Computed values

Crystal; Symmetry; Case; Theory; Result
MoRu5H2; Cm; -; PBE; "calculated density 11.31 g cm⁻³; energy relative to competing phases 42 meV/atom; cohesive energy Ec 5.58 eV/atom; total density of states (TDOS) at EF 0.72 per eV per atom"
Li2ZrS3; P21/m; -; PBE; "calculated density 3.05 g cm⁻³; energy relative to competing phases 17 meV/atom; cohesive energy Ec 4.60 eV/atom"
Y2ThMn4Ge4; I4/mmm; -; r2SCAN; "calculated density 7.12 g cm⁻³; cohesive energy Ec 4.53 eV/atom; total density of states (TDOS) at EF 0.369 per eV per atom"
TlSi2Te; P-3m1; -; PBE; "calculated density 5.61 g cm⁻³; energy relative to competing phases 199 meV/atom; cohesive energy Ec 3.35 eV/atom; total density of states (TDOS) at EF 0.23 per eV per atom"
Cs2Co2O5; Cccm; -; r²SCAN+U; calculated density 4.17 g cm⁻³
CeYSc2O6; Pmc21; -; r²SCAN+U; "calculated density 5.42 g cm⁻³; energy relative to competing phases 14 meV/atom"
Pd2MnIn; I4/mmm; -; PBE; "calculated density 9.63 g cm⁻³; energy relative to competing phases 31 meV/atom; cohesive energy Ec 3.78 eV/atom; total density of states (TDOS) at EF 0.45 per eV per atom"
YOsGe; P4/nmm; -; r2SCAN; "calculated density 9.75 g cm⁻³; energy relative to competing phases 95 meV/atom; cohesive energy Ec 5.93 eV/atom; total density of states (TDOS) at EF 0.68 per eV per atom"
Dy2CBr2; P-3m1; -; PBE; calculated density 6.23 g cm⁻³
La3SmO6; P3m1; -; r2SCAN; "calculated density 6.89 g cm⁻³; energy relative to competing phases 11 meV/atom"
RbMnP; P4/nmm; -; r²SCAN+rVV10; "calculated density 3.94 g cm⁻³; cohesive energy Ec 3.27 eV/atom"
Zr2Cl; R-3m; -; r²SCAN+rVV10; "calculated density 5.31 g cm⁻³; energy relative to competing phases 45 meV/atom; cohesive energy Ec 5.44 eV/atom; total density of states (TDOS) at EF 0.61 per eV per atom"
Na2CdSnSe4; Pc; -; r²SCAN+rVV10; "calculated density 4.06 g cm⁻³; cohesive energy Ec 3.09 eV/atom"
ClF; P1; NM calculation; r²SCAN+rVV10; "calculated density 2.02 g cm⁻³; cohesive energy Ec 1.52 eV/atom"
La3SbO3; C2/m; -; r²SCAN+rVV10; "calculated density 6.34 g cm⁻³; energy relative to competing phases -9 meV/atom; cohesive energy Ec 6.55 eV/atom"
RbBe2F5; P321; -; r²SCAN+rVV10; "calculated density 2.99 g cm⁻³; energy relative to competing phases 5 meV/atom; cohesive energy Ec 5.09 eV/atom"
CeUNi2Al; Cmmm; -; r2SCAN; "calculated density 9.28 g cm⁻³; cohesive energy Ec 4.79 eV/atom; total density of states (TDOS) at EF 0.978 per eV per atom"
Li6MgPb2; P3m1; no spin; r2SCAN; "calculated density 4.63 g cm⁻³; cohesive energy Ec 2.23 eV/atom; total density of states (TDOS) at EF 0.127 per eV per atom"
ScTiWReC4; P3m1; -; r2SCAN; "calculated density 10.16 g cm⁻³; cohesive energy Ec 7.32 eV/atom; total density of states (TDOS) at EF 0.15 per eV per atom"
CsLi2Tl2Sn2; R-3m; -; r2SCAN; "calculated density 6.10 g cm⁻³; energy relative to competing phases 41 meV/atom; cohesive energy Ec 2.33 eV/atom; total density of states (TDOS) at EF 0.25 per eV per atom"
CrSeI; I41md; -; r2SCAN; "calculated density 5.37 g cm⁻³; energy relative to competing phases 42 meV/atom; cohesive energy Ec 3.14 eV/atom"
CdS2O7; C2/c; -; r²SCAN+rVV10; "calculated density 3.24 g cm⁻³; cohesive energy Ec 4.11 eV/atom"
ErCoB4; Pbam; -; r2SCAN; "calculated density 8.08 g cm⁻³; energy relative to competing phases -51 meV/atom; total density of states (TDOS) at EF 0.29 per eV per atom"
MoMn2B2C; Cmmm; -; PBE; "calculated density 7.37 g cm⁻³; energy relative to competing phases 22 meV/atom; cohesive energy Ec 6.10 eV/atom; total density of states (TDOS) at EF 0.48 per eV per atom"